{"compound": "Al₂TeSCl₂", "space_group": "Cm, monoclinic", "method": "r2SCAN+SOC", "SOC-corrected r2SCAN band gap [eV]": 2.73}
{"compound": "Al₃CaGe", "space_group": "I4mm, tetragonal", "method": "r2SCAN", "EFG V_zz (Ca) [×10²¹ V/m²]": 0.04, "EFG V_zz (Ge) [×10²¹ V/m²]": 1.16, "EFG asymmetry parameter η at the Ge site": 0.02, "size of the Ge NMR quadrupolar coupling C_Q [MHz]": 5.51, "highest pure quadrupole resonance frequency of germanium [MHz]": 0.919}
{"compound": "PdPbRb₂F₆", "space_group": "Fm3̄m, cubic", "method": "r2SCAN", "energy separation to the next valence band of the same spin [eV]": 0.49}
{"compound": "Ga₂La₃Si₂", "space_group": "C2/m, monoclinic", "method": "r2SCAN", "imaginary dielectric function ε_2 (interband only) at 3 eV": 16, "imaginary dielectric function ε_2 (interband only) at 5 eV": 9.4}